Simulation summary

| formula | case | theory | remark | result |
|---|---|---|---|---|
| atomic N on the bare (110) face of rutile SnO<sub>2</sub> | coverage 0.78 per nm² | r²SCAN+rVV10 | not checked against measurements; the gap nearly closes, so it's sensitive to the cell and method; depends on the slab's thickness; at best metastable, as a reacted form is lower in r2SCAN+rVV10 | adsorption energy (negative if bound) -1.61 eV; adsorption energy (against half a free N2 molecule) 3.19 eV |
| MoOF<sub>4</sub> on Mo(321) | - | optB88-vdW//rev-vdW-DF2 | the same calculation in rev-vdW-DF2 missed its lab check; some starts fell apart, so it may be short-lived | adsorption energy (negative if bound) -4.45 eV; formation energy (against Mo(s), HF(g), H2O(g) and H2(g)) -6.10 eV |
| Sn(NMe2)4 adsorbed on Si(100)-(2×1), with one OH and one H on each dimer, and every OH on the same side of the row | coverage 0.85 per nm², intact | ωB97M-V//r²SCAN+rVV10 | not checked against measurements; at best metastable, as a reacted form is lower in r2SCAN+rVV10 | adsorption energy (negative if bound) -1.15 eV |
| EtSH adsorbed on hydroxylated monoclinic ZrO2(-111), with 4.5 bridging OH per nm² | coverage 0.75 per nm², intact | RPBE-D3//r²SCAN+rVV10 | not checked against measurements; at best metastable, as a reacted form is lower in r2SCAN+rVV10 | adsorption energy (negative if bound) -0.82 eV |